Simulation summary

| formula | system | theory | remark | aluminum-27 A-tensor principal value closest to zero [MHz] | intermediate-magnitude principal component of A(²⁷Al) [MHz] | aluminum-27 A-tensor principal value with the largest magnitude [MHz] |
|---|---|---|---|---|---|---|
| sinoite (Si2N2O) | Al_Si–Al_Si pair, charge -1, spin 1/2, about C1 symmetry, nucleus: Al with 1 O at 1.70 Å and 3 N at 1.81 to 1.88 Å, part of the defect, 1.88 Å from the atom with the most spin | HSE06 | the isotropic part lacks core polarization | -22.1 | -24.3 | -24.7 |